Calculated properties

SrIn2SnO6 [R3] by r2SCAN meta-GGA -> volume per atom 13.6 A^3/atom
tetragonal AuIn$_{3}$As$_{2}$Te$_{2}$ [P$\bar{4}$m2] by DFT (PBEsol) -> volume per atom 30.4 A^3/atom